Calculated properties

formula & symmetry & case & method & remark & result \\
\hline
Ta2VC3 & Immm & +2.4% biaxial strain in the (001) plane & MACE-MPA-0 (machine-learned potential) & - & energy relative to the unstrained cell 22.37 meV/atom; mean in-plane stress, positive in tension 13.69 GPa \\
PdAuPb4 & #97 & (001)-plane biaxial strain: +2.4% & PBE & doubtful & energy relative to the unstrained cell 6.111 meV/atom \\
wurtzite aluminium arsenide & - & (0001)-plane biaxial strain: -3% & rev-vdW-DF2 & - & energy relative to the unstrained cell 21.98 meV/atom; mean in-plane stress, positive in tension -5.224 GPa \\
graphite (carbon) & #194 & (0001)-plane biaxial strain: +2% & GFN1-xTB (tight binding) & - & energy relative to the unstrained cell 30.22 meV/atom; mean in-plane stress, positive in tension 27.16 GPa \\
MgZnSiGeO6 & R3 & +1% uniaxial strain along [0001] & PET-OMat-S (machine-learned potential) & - & energy relative to the unstrained cell 0.782 meV/atom; uniaxial stress, positive in tension 2.553 GPa \\
demicheleite-(Cl) (bismuth sulfide chloride) & #62 & +1% equibiaxial strain in (001), other strain components zero & SevenNet-0+D3(BJ) (machine-learned potential) & - & energy relative to the unstrained cell 0.956 meV/atom; mean in-plane stress, positive in tension 0.579 GPa \\
LaLuO3 & Pnma & +1.5% uniaxial strain along [010] & SevenNet-l3i5 (machine-learned potential) & - & energy relative to the unstrained cell 1.504 meV/atom; uniaxial stress, positive in tension 2.147 GPa \\
Sr2Hg4TlIn & R-3m & -3.6% uniaxial strain along [0001], other dimensions held & MACE-MPA-0 (machine-learned potential) & - & energy relative to the unstrained cell 6.420 meV/atom; uniaxial stress, positive in tension -2.179 GPa \\
3C-carborundum & #216 & (111)-plane biaxial strain: +2% & PBEsol & - & energy relative to the unstrained cell 14.52 meV/atom; mean in-plane stress, positive in tension 10.88 GPa \\
ordered K3Ta0.5Nb0.5O8 & #5 & (001)-plane biaxial strain: -3% & PBE & - & energy relative to the unstrained cell 5.964 meV/atom; mean in-plane stress, positive in tension -1.815 GPa \\
Pb2CGe & #160 & sheared by +3.6% between the [0001] and [1-100] axes & PET-OMAD-S (machine-learned potential) & - & energy relative to the unstrained cell 2.135 meV/atom; shear stress 0.710 GPa \\
Ga7P5As2 & #160 & +3% equibiaxial strain in (10-10), other strain components zero & revPBE+D3 & - & energy relative to the unstrained cell 21.20 meV/atom; mean in-plane stress, positive in tension 4.815 GPa \\